Cs2PoI6 (space group Fm-3m, cubic), +4.5% (110) biaxial strain, out-of-plane dimension fixed; DFT-HSE06; calculated VBM–CBM gap: 2.43 eV
Rb3TcO4 (space group I-42m), +1% uniaxial strain along [100]; RS-DDH; calculated VBM–CBM gap: 3.38 eV
NaAg3HfTe4 (space group P-43m, cubic), under uniaxial strain of +2.4% in the [001] direction, other dimensions fixed; DFT-HSE06; calculated VBM–CBM gap: 2.33 eV
Ta4Cr3C7 (space group R3), spins 120° order; DFT (LDA); calculated VBM–CBM gap: 0.00 eV
CaCuAuSn2 (space group Cm); DFT-HSE06; calculated VBM–CBM gap: 0.00 eV
Mo4Te5S3 (space group Cm, monoclinic), applied [001]–[010] shear of +4.5%; DD-r2SCANH; calculated VBM–CBM gap: 0.99 eV
CdAsP (space group I2_12_12_1, orthorhombic); DFT-HSE06; calculated VBM–CBM gap: 1.16 eV
BaCd3O4 (space group Cmmm, orthorhombic); DFT-r2SCAN (remark: doubtful: the gap is so narrow that the bands may be crossed or inverted); calculated VBM–CBM gap: 0.14 eV
SNF3 (space group Pnma, orthorhombic); PBEsol+D3; calculated VBM–CBM gap: 4.71 eV
GeBiTe3 (space group R-3, rhombohedral); HSE06+D3; calculated VBM–CBM gap: 0.92 eV
KScTe2 (space group R-3m, rhombohedral); DFT-HSE06; calculated VBM–CBM gap: 1.60 eV
Ti3Au2In (space group P4/mmm, tetragonal), P = 8 GPa; DFT-HSE06; calculated VBM–CBM gap: 0.00 eV
GdPd2Si2 (space group I4/mmm, tetragonal), under uniaxial strain of -4.5% in the [001] direction, other dimensions fixed; DFT-HSE06; calculated VBM–CBM gap: 0.00 eV
AcFeO6Br (space group P312, trigonal), in the unit cell of AcFeO6I; DFT-HSE06 (remark: doubtful); calculated VBM–CBM gap: 1.09 eV
Ca2Cu5Al2 (space group P4/mmm, tetragonal); DFT-PBEsol; calculated VBM–CBM gap: 0.00 eV
Ba2FeNi3P8 (space group P-4m2, tetragonal); DFT-PBEsol; calculated VBM–CBM gap: 0.00 eV